Simulation summary

YSrSi2 in Amm2, no. 38 by DFT (LDA) => volume 23.1 Å³ per atom
In2La4CaSrN2 in I4/mmm, no. 139 by DFT-HSE06 => computed band gap 0.00 eV
Hf2Ti in Cmmm, no. 65 by DFT-PBEsol (remark: without LO-TO splitting) => highest zone-center phonon 178 cm⁻¹
AlInSe2 in Cc, no. 9 by PET-OMAD-S (machine-learned potential) (remark: without LO-TO splitting) => highest zone-center phonon 362 cm⁻¹
BiBa4Cl5 in Immm, no. 71 by DFT-PBEsol (remark: doubtful) => hole mass (harmonic mean over directions) 0.464 m_e
PbTiF6 in Fm-3m, +3% uniaxial strain along [001] by DFT-PBEsol => mean electronic relative permittivity 2.491, long-wavelength refractive index (mean over directions) 1.578, lowest optical phonon at the zone centre (negative if imaginary) -31.53 cm⁻¹
Ag5Pt in P2/m, no. 10 by MS1 => volume 16.5 Å³ per atom
stannite Cu2HgSiTe4 in I-42m by WC => volume 28.2 Å³ per atom
Pd4TiZrHf6 in I4mm, no. 107 by SCAN => density of states within about 0.4 eV of the Fermi level 0.644 states/eV per atom
ZnHgBeTe3 in Imm2, no. 44 by DFT (LDA) => hole mass (harmonic mean over directions) 0.163 m_e
SnAlRe in I4mm, no. 107 by WC (remark: doubtful: the gap is so narrow that the bands may be inverted) => hole mass (harmonic mean over directions) 0.634 m_e
CdNa2I4 in Cmmm, no. 65 by HSE06+BSE => binding energy of the lowest direct exciton 0.822 eV, energy of the lowest bright exciton 2.951 eV, refractive index at 589 nm with excitons 2.187
wolframite-type indium vanadate, under biaxial strain of -3% in the (001) plane by r2SCAN+rVV10 => energy relative to the unstrained cell 19.11 meV/atom, mean in-plane stress, positive in tension -9.699 GPa
AlGaB3N5 in R3m, no. 160, at p = 10 GPa by DFT-HSE06 => computed smallest direct gap 4.854 eV
Zn8Ni in I4/mmm, no. 139 by PET-OMat-S (machine-learned potential) => volume 14.1 Å³ per atom
BeMgGe2P4 in I-4, no. 82 by DFT-r2SCAN => static dielectric constant 11.0